Computed values

Compound, Case, Functional, Remark, Lower bound on the orders of magnitude by which uptake is faster on Ru(0001) than on HfO₂ at 250 °C, Upper limit of the log10 uptake-rate ratio Ru(0001)/HfO₂ at 250 °C
Ru(0001) (clean) vs. a-HfO₂ (6.7 OH nm⁻²), "initial uptake of MoO2Cl2 after the inhibitor butylphosphonic acid (100 Pa; a layer with a one-molecule gap in each cell wherever it stays), p_precursor = 10 Pa", transition-state theory on r2SCAN+rVV10 (no better than guessing on published processes), "this method missed its lab check on sticking probabilities; first steps on ideal surfaces, not a film's selectivity; one patch of a glass that a learned potential made; the limits are for a further step that takes 1 s or no time; this approach missed its lab check on selectivity; uptake on HfO2 is rough", 0.0, 2.8